{"compound": "B₂H₆(ads) on a-SiO₂, Si-CH₃ site density 4.1 /nm²", "system": "coverage 0.69 per nm², intact", "method": "r2SCAN+rVV10", "remark": "one small patch, and a learned potential made the glass", "min. nonbonded d(H···O), H in adsorbate, O in surface [Å]": 2.73, "largest change in boron-hydrogen bond length on adsorption [Å]": 0.007}